When the complex formed by a substitutional silicon impurity at the boron site and a substitutional carbon impurity at the arsenic site in c-boron monoarsenide (charge 0, C3v symmetry) is calculated with PBEsol at r²SCAN's lattice, the average C–B bond length (3 bonds of the defect C, 64-site supercell, single k-point) is 1.706 Å and the Si-C bond distance at the defect in the 64-site cell with one k-point is 1.914 Å.